Calculated properties

Crystal  Space group  System  Method  Remark  Result
CsRb3Li2Sb2  Pm  -  vdW-DF-C09  doubtful: it includes the strain energy of another functional's geometry  energy of mixing from Cs2LiSb and Rb2LiSb in the Cmcm structure 2.804 meV/atom
Mn2ZnC  P63/mmc  (10-10) surface, 7.3 Å film  PBEsol+DMFT  -  calculated band gap 0.00 eV